Simulation summary

Crystal & Space group & Theory & Result \\
\hline
TlPuO5C & No. 194 & DFT-r2SCAN & modulus of the Pu atomic spin moment with SO coupling 2.34 μB \\
SrAg2NpBr8 & P-1 & r2SCAN+rVV10 & modulus of the Np atomic spin moment with SO coupling 2.83 μB; net spin magnetic moment including spin–orbit interaction 2.88 μB per formula unit \\
HgGd2C2 & No. 15 & DFT-r2SCAN & modulus of the Gd atomic spin moment with SO coupling 6.90 μB \\
Pu3PdK4O12 & No. 229 & r2SCAN+U & modulus of the Pd atomic spin moment with SO coupling 1.05 μB; modulus of the Pu atomic spin moment with SO coupling 2.02 μB; net spin magnetic moment including spin–orbit interaction 7.66 μB per formula unit \\
UCsBS4 & No. 11 & DFT-r2SCAN & modulus of the U atomic spin moment with SO coupling 1.82 μB; net spin magnetic moment including spin–orbit interaction 1.91 μB per formula unit \\
PuU2Li3S6 & No. 12 & DFT-r2SCAN & modulus of the U atomic spin moment with SO coupling 2.29 μB; modulus of the Pu atomic spin moment with SO coupling 4.71 μB; net spin magnetic moment including spin–orbit interaction 10.63 μB per formula unit \\
TiPuAgS4 & No. 74 & DFT-r2SCAN & modulus of the Pu atomic spin moment with SO coupling 4.28 μB; modulus of the Ti atomic spin moment with SO coupling 0.32 μB; net spin magnetic moment including spin–orbit interaction 4.84 μB per formula unit \\
K2UPuS6 & P21/c & r2SCAN+rVV10 & modulus of the Pu atomic spin moment with SO coupling 3.73 μB; net spin magnetic moment including spin–orbit interaction 3.82 μB per formula unit \\
CrPt2Sn4 & R-3m & DFT-r2SCAN & modulus of the Cr atomic spin moment with SO coupling 3.56 μB; net spin magnetic moment including spin–orbit interaction 3.66 μB per formula unit \\
PbCoPtO6 & P-31c & r2SCAN+U & modulus of the Pt atomic spin moment with SO coupling 0.17 μB; net spin magnetic moment including spin–orbit interaction 0.74 μB per formula unit \\
Cs4U3NpS12 & Im-3m & r2SCAN+rVV10 & modulus of the Np atomic spin moment with SO coupling 2.73 μB; net spin magnetic moment including spin–orbit interaction 1.00 μB per formula unit \\
Pt4Rh3Cr2 & No. 12 & DFT-r2SCAN & modulus of the Cr atomic spin moment with SO coupling 2.90 μB \\
Ni12FeSb3 & No. 123 & DFT-r2SCAN & modulus of the Fe atomic spin moment with SO coupling 3.25 μB; net spin magnetic moment including spin–orbit interaction 6.41 μB per formula unit \\
Pt4RhCr & No. 70 & DFT-r2SCAN & modulus of the Cr atomic spin moment with SO coupling 3.03 μB \\
Fe3WSc2 & No. 194 & DFT-r2SCAN & modulus of the Fe atomic spin moment with SO coupling 2.27 μB \\
Co2Fe3SnP6O24 & No. 1 & r2SCAN+U & modulus of the Fe atomic spin moment with SO coupling 3.98 μB; net spin magnetic moment including spin–orbit interaction 2.00 μB per formula unit \\
Pt3RuNi2 & No. 65 & DFT-r2SCAN & modulus of the Ru atomic spin moment with SO coupling 0.69 μB; modulus of the Pt atomic spin moment with SO coupling 0.23 μB; net spin magnetic moment including spin–orbit interaction 2.94 μB per formula unit \\
In2Pt9W & No. 123 & DFT-r2SCAN & modulus of the W atomic spin moment with SO coupling 0.25 μB \\
Ta2CrCa2O8 & No. 2 & r2SCAN+U & modulus of the Cr atomic spin moment with SO coupling 3.04 μB \\
PuLiF4 & No. 88 & r2SCAN+U & modulus of the Pu atomic spin moment with SO coupling 4.30 μB \\
V4SbS8 & F-43m & DFT-r2SCAN & modulus of the V atomic spin moment with SO coupling 1.67 μB; net spin magnetic moment including spin–orbit interaction 7.24 μB per formula unit \\
Li3Pb2USe6 & C2/m & r2SCAN+rVV10 & modulus of the U atomic spin moment with SO coupling 1.23 μB \\
PbVP2O8 & No. 12 & r2SCAN+U & modulus of the V atomic spin moment with SO coupling 0.80 μB \\
Am4Al6O12Te & No. 217 & DFT-r2SCAN & modulus of the Am atomic spin moment with SO coupling 5.99 μB; net spin magnetic moment including spin–orbit interaction 27.38 μB per formula unit \\